{"formula": "NbRu2Al", "sg": "Fm-3m", "case": "Fe substitutional on Ru, 1 in 16", "xc": "hybrid DFT (HSE06)", "mean density of states in a window of roughly ±0.4 eV centred on E_F [states/eV per atom]": 0.023}